DFT results

crystal; system; theory; remark; mean Br-Rh ICOHP (added Br bonded to 3 Rh, in an fcc hollow) [eV]; mean Br-Rh bond order ICOBI (added Br bonded to 3 Rh, in an fcc hollow)
initially unpassivated rhodium (111) surface with bromine adsorbed to an areal density of 5.4 atoms/nm²; 0.75 nm² cell; r²SCAN+rVV10; "from a provisional projection; r2SCAN+rVV10's magnetism here may be an artefact"; -1.69; 0.27